Computed values

Task: estimate the PBEsol ΔSCF on r²SCAN+rVV10 geometries result for a C atom (in C7H6O; bonded to 3 C) of reacted benzaldehyde (inserted into a surface Si-Si bond) on Si(100)-(2×1):H,OH with one of each on every dimer and all OH along the same edge of the row (adsorbate coverage of 0.85 per nm²) (remark: not checked against measurements; other products may be lower).
Answer: core-level C 1s binding-energy shift (relative to C bonded to 3 C in gaseous benzaldehyde) -1.72 eV